When Cl substituting for Se (site 3 of 3) in TaPtSSe3 (P3m1) (1 in 12) is calculated with rev-vdW-DF2 (remark: doubtful: it includes the strain energy of another functional's geometry), the energy of substitution is 0.11 eV.

We ran MACE-MPA-0 (machine-learned potential) on Pd(Au) (site 2 of 5) in TiAu₉ (C2/m, No. 12) (1 in 27) and found that its energy of substitution is -0.45 eV.

We ran r2SCAN on Au(Cu) in infinite-layer SrCuO₂ (1 in 8) and found that its length of lattice vector a is 3.949 Å, its unit-cell parameter c is 3.436 Å, its avg. dopant–NN distance (4 neighbors) is 2.048 Å and its atomic volume change ΔΩ/Ω_0 is 1.810 %.

We ran r2SCAN on Re(Hf) in OII-HfO₂ (1 in 8) (remark: doubtful: differences from other cells or methods may come from unequal k-meshes, smearings or other settings) and found that its maximum spin magnetic moment on a single atom is 1.656 μ_B.

When Ti(V) in NbVFe₂ (P4/mmm, No. 123) (1 in 8) is calculated with r2SCAN+rVV10 (remark: doubtful), the density of states N(E) averaged over approximately E_F ± 0.4 eV is 0.813 states/eV per atom, the DOS spin polarization near E_F is 19.49 %, the net μ_spin per cell is 18.21 μ_B and the maximum spin magnetic moment on a single atom is 2.247 μ_B.

When a BaCaHgBi₂(1 1 0) slab (Cmc2₁, No. 36) (9.4 Å film) is calculated with MS-PBEl, the computed smallest direct gap is 0.641 eV.

When V(Mn)× in MnWO₄ (Cmcm, No. 63) (36-atom cell, from the pure elements) is calculated with r2SCAN+rVV10 (remark: not the ground state), the formation enthalpy is 3.74 eV.

When Y₃MnAlS₇ (P6₃, No. 173) is calculated with HISS (remark: not the ground state), the computed largest energy gap near the Fermi level is 3.283 eV, the computed energy of the lowest unoccupied state relative to the highest occupied state is 3.283 eV and the maximum spin magnetic moment on a single atom is 4.514 μ_B.

When Co₂AgCu (I4/mmm, No. 139) is calculated with r2SCAN, the length of lattice vector a is 3.575 Å and the unit-cell parameter c is 8.017 Å.

When ZrCrGe (P-62m, No. 189) is calculated with MS-PBEl, the density of states N(E) averaged over approximately E_F ± 0.2 eV is 0.429 states/eV per atom, the DOS spin polarization near E_F is 4.20 % and the maximum spin magnetic moment on a single atom is 2.201 μ_B.

When ScCuZnAl (F-43m, No. 216) is calculated with HSE06, the density of states N(E) averaged over approximately E_F ± 0.4 eV is 0.247 states/eV per atom.

We ran PBEsol on Rh₅Al (P4/mmm, No. 123) and found that its mean atomic volume is 13.4 A^3/atom.

We ran PBEsol on Cd(Cr) in CrAuF₆ (R-3, No. 148) (1 in 4) and found that its net μ_spin per cell is 6 μ_B and its maximum spin magnetic moment on a single atom is 1.578 μ_B.

We ran mTASK on Ag3Cu (P4/nmm) and found that its density of states N(E) averaged over approximately E_F ± 0.2 eV is 0.249 states/eV per atom.

We ran r2SCAN on Cu(Pd)× in Pd₄Cu₅ (Immm, No. 71) (27-atom cell, Cu-rich) and found that its formation enthalpy is -0.14 eV.

When the (010) surface of In2Au2Sn (P21/m) (7.1 Å film) is calculated with r2SCAN+SOC, the density of states N(E) averaged over approximately E_F ± 0.2 eV is 0.516 states/eV per atom.

When Sb(Al)× in InAlAsSb (P-4m2, No. 115) (32-atom cell, from the pure elements) is calculated with r2SCAN, the formation enthalpy is 2.13 eV.

We ran PBEsol on a KNOF₂(1 0 0) slab (Pnma, No. 62) (13.8 Å film) and found that its surface energy per unit area is 0.17 J/m^2.

When a FrAuSe(1 0 0) slab (Cmcm, No. 63) (14.6 Å film) is calculated with PET-MAD-S 1.6 (machine-learned potential), the surface energy per unit area is 0.20 J/m^2.

We ran M11 on K₃TaSeTe₃ (R3m, No. 160) and found that its computed largest energy gap near the Fermi level is 6.503 eV and its computed energy of the lowest unoccupied state relative to the highest occupied state is 6.503 eV.

We ran OFR2 on an epsilon-Au₃In(0 0 1) slab (20.5 Å film) and found that its computed bandgap energy is 0.00 eV.

We ran HSE06 on Br(S) in Cu₂ZnSnSSe₃ (P1, No. 1) (1 in 4) (remark: doubtful: it includes the strain energy of another functional's geometry) and found that its energy of substitution is 0.96 eV.

When Mg(Sc) in Sc₂MoGa₅ (I4mm, No. 107) (1 in 8) is calculated with r2SCAN, the density of states N(E) averaged over approximately E_F ± 0.4 eV is 0.375 states/eV per atom.

When Y₃Au₂Ga (P4/mmm, No. 123) is calculated with r2SCAN, the density of states N(E) averaged over approximately E_F ± 0.4 eV is 0.549 states/eV per atom, the arithmetic mean of the Voigt and Reuss shear moduli is 36.37 GPa, the VRH Young's modulus is 95.37 GPa, the C11 is 125.1 GPa, the C12 is 61.23 GPa and the C13 is 64.96 GPa.